Computed values

Calculations on tetragonal CaRuRhP2 [I-4m2] with r2SCAN meta-GGA yield an interband ε2 (0.5 eV) of 28, an interband ε2 (0.75 eV) of 29, an interband ε2 (1 eV) of 23, an interband ε2 (1.25 eV) of 17, an interband ε2 (1.5 eV) of 17 and an interband ε2 (2 eV) of 16.